DFT results

r2SCAN+U predicts that MnFeSc$_{2}$O$_{6}$ in P31m (remark: the magnetic order is undecided) has a largest atomic moment of 3.87 μB and a lead of parallel spins over the best other order of -115 meV per magnetic atom. r²SCAN predicts that Ti$_{3}$NbFe$_{8}$Sn$_{4}$ in Pm$\bar{3}$m has a magnetic moment of 0.00 μB per atom. r²SCAN predicts that Ge3MoN3 in P-62m has a magnetic moment of 0.00 μB per atom. r²SCAN gives SnSi3 in Cm a volume of 22.2 Å³ per atom. r²SCAN predicts that NbCoC in P4/nmm has a shear modulus of 110 GPa and a Young's modulus of 286 GPa. r²SCAN predicts that YFeSi$_{2}$ in Cmcm has a density of 4.98 g/cm³, an energy above competing phases of 27 meV/atom, a cohesive energy of 5.13 eV/atom and a states at Fermi level of 0.30 per eV per atom. r2SCAN+rVV10 predicts that K$_{16}$LiCaV$_{8}$Mn$_{6}$H$_{48}$ in Fm$\bar{3}$m has a magnetic moment of 0.51 μB per atom. r2SCAN+rVV10 predicts that Y$_{2}$BiO$_{5}$ in Immm has a volume of 14.8 Å³ per atom.